compound	symmetry	system	method	nearest-neighbour Sr–N distance, charge state -1 [Å]	off-center displacement of Sr (charge state -1) [Å]
YAl3N4	Cm	Sr substituting for Y (SrY), an ordered alloy	DD-RSH-CAM	2.26	0.03